## In2Al2AsSb3 [P1]
r2SCAN+SOC results
electron effective mass: 0.07 m_e

## tetragonal RhCu$_{4}$Zn$_{5}$ intermetallic [P4/mmm], (110) face, 4.2 Å film
PBEsol results
work function φ: 4.66 eV

## Rh2Pt [I4/mmm], (100) surface, 8.1 Å film
r²SCAN results
mean NN distance: 2.601 Å
geometric slab thickness excluding atomic radii: 6.605 Å
closest atom–atom distance: 2.540 Å

## tetragonal Ti$_{5}$IrGa$_{2}$ intermetallic [I4/mmm], Al incorporated on the Ga sublattice, 25% Al
PBEsol results
D(E) averaged from about 0.4 eV below to about 0.4 eV above E$_{F}$: 0.826 states/eV per atom

## MgPd4Zn3 [P4/mmm], Pb substituting for Mg, 12.5% Pb
r²SCAN results
lattice constant a: 4.128 Å
c lattice constant: 6.782 Å
average bond length at the dopant site (12 nearest neighbors): 2.839 Å
relative change in volume per atom: 1.084 %

## ilmenite-type MgO$_{3}$Si, Cr incorporated on the Si sublattice, 1 in 8
PBEsol+SOC results
net spin magnetic moment per cell: 1.999 Bohr magnetons
maximum atom-resolved spin moment: 1.918 Bohr magnetons

## tetragonal Hf$_{5}$N$_{4}$ (hafnium nitride) [I4/m]
BLYP results
remark: doubtful: it includes the strain energy of another functional's geometry
ΔH$_{f}$: -1.66 eV atom⁻¹

## trigonal MgInVCl$_{6}$ (magnesium indium vanadium chloride) [P312]
N12-SX results
magnetic moment: 0.22 μB/atom

## tetragonal Sr$_{2}$Ti$_{2}$O$_{5}$ (strontium titanium oxide) [P4/mmm], neutral missing Sr atom (8-fold site), 36-atom cell
PBEsol+DMFT results
long-time d-shell moment in the paramagnet (maximum over sites): 0.189 Bohr magnetons
max. instantaneous d moment: 1.291 Bohr magnetons

## monoclinic TiTa$_{2}$Se$_{4}$ (titanium tantalum selenide) [C2/m], (110) face, 13.1 Å film
r²SCAN results
work function φ: 4.41 eV

## orthorhombic AlAs$_{2}$Ga$_{5}$Sb$_{4}$ [Pmm2], neutral antisite Ga on the Sb sublattice (site 4 of 4), 24-atom cell
PBEsol results
computed HOMO-LUMO gap: 0.000 eV

## NbVI6 [P-31m], neutral H interstitial, 24-atom cell
r2SCAN+D3(BJ) results
largest host-atom relaxation distance: 0.016 Å

## triclinic Sc$_{14}$Hf$_{14}$Ir$_{19}$Pd$_{2}$ intermetallic [P1], close pair
HSE06 results
remark: doubtful: it includes the strain energy of another functional's geometry
binding energy E$_{b}$ of the defect pair (negative for attraction): -0.009 eV

## tetragonal Mn$_{2}$CoSi (manganese cobalt silicide) [I4/mmm], neutral missing Co atom, 32-atom cell, from the pure elements
PET-OMat-S (machine-learned potential) results
defect formation enthalpy ΔH$_{f}$: 1.32 eV

## orthorhombic BaTiO$_{3}$ (barium titanium oxide) [C222$_{1}$], Mg incorporated on the Ba sublattice (site 1 of 2), 1 in 6
r²SCAN results
relative change in volume per atom: 0.165 %

## hexagonal CeIrSn intermetallic [P$\bar{6}$2m], Ag incorporated on the Ir sublattice (next to 3 Ce and 6 Sn), 1 in 9
PBEsol results
D(E) averaged from about 0.4 eV below to about 0.4 eV above E$_{F}$: 2.744 states/eV per atom
spin polarization near the Fermi level: 27.57 %
maximum atom-resolved spin moment: 0.407 Bohr magnetons

## tetragonal AgCuAl$_{2}$S$_{4}$ (silver copper aluminum sulfide) [I$\bar{4}$2m]
HLE16 results
hole effective mass (harmonic mean over directions): 0.980 m_e

## Hf2Cr3Al [R-3m], neutral Al-on-Hf antisite, 24-atom cell
HSE06 results
D(E) averaged from about 0.4 eV below to about 0.4 eV above E$_{F}$: 0.708 states/eV per atom

## Cu$_{8}$Al intermetallic, slab model of the (100) surface, about 8 Å thick ({110} on the underlying cubic axes), with Co for the outermost Cu
HSE06 results
computed VBM–CBM gap: 0.00 eV

## Rb2MoBr5I [I4mm], neutral I-on-Br antisite (5-fold site), 36-atom cell, from the pure elements
AM05 results
remark: doubtful: it includes the strain energy of another functional's geometry
defect formation enthalpy ΔH$_{f}$: 0.49 eV

## NiPt intermetallic, slab model of the (001) surface, about 8 Å thick
r²SCAN results
magnetic moment: 0.66 μB/atom

## BaCoTe2O8 [C2/m], (100) surface, 8.5 Å film
PBEsol+U results
maximum atom-resolved spin moment: 2.103 Bohr magnetons

## Hf3Sn2S5Se5 [P3m1], neutral S-on-Sn antisite (site 2 of 2), 45-atom cell, from the pure elements
r²SCAN results
remark: doubtful: it includes the strain energy of another functional's geometry
defect formation enthalpy ΔH$_{f}$: 2.76 eV

## Ti5Nb5Si6 [Cm], neutral Nb vacancy (next to 6 Nb, 5 Si and 4 Ti), 48-atom cell
r²SCAN results
D(E) averaged from about 0.4 eV below to about 0.4 eV above E$_{F}$: 0.689 states/eV per atom

## tetragonal Ta$_{3}$NbW$_{4}$ intermetallic [I4mm]
r²SCAN results
atomic volume: 16.9 Å³/atom

## monoclinic Mg$_{6}$InGa$_{5}$ intermetallic [C2/m]
r²SCAN results
atomic volume: 19.1 Å³/atom

## monoclinic HfTa$_{4}$VC$_{4}$ (hafnium tantalum vanadium carbide) [P2/m], neutral native C interstitial, 30-atom cell, from the pure elements
r²SCAN results
defect formation enthalpy ΔH$_{f}$: 0.25 eV

## monoclinic In$_{3}$GaAs$_{4}$ (indium gallium arsenide) [Cm], Pb incorporated on the Ga sublattice (site 1 of 2), 1 in 6
SOGGA11 results
remark: doubtful: it includes the strain energy of another functional's geometry
ΔE$_{sub}$: 0.88 eV

## orthorhombic perovskite KNbO$_{3}$, As incorporated on the O sublattice (6-fold site), 1 in 18
WC results
net spin magnetic moment per cell: 1 Bohr magnetons
maximum atom-resolved spin moment: 0.699 Bohr magnetons

## Rh3Pd [P4/mmm], (110) surface, 5.7 Å film
HSE06 results
remark: doubtful: it includes the strain energy of another functional's geometry
surface formation energy: 2.24 J m⁻²

## hexagonal MnS$_{2}$ (manganese sulfide) [P6$_{3}$mc]
r2SCAN+rVV10 results
maximum atom-resolved spin moment: 3.164 Bohr magnetons
experiment: MnS2 (Pa-3): ordered moment = 5 μB (for Mn, 4.2 K)

## cubic Ca$_{2}$Rh intermetallic [Fm$\bar{3}$m], Pb incorporated on the Rh sublattice, 1 in 16
OFR2 results
remark: doubtful: it includes the strain energy of another functional's geometry
ΔE$_{sub}$: -1.44 eV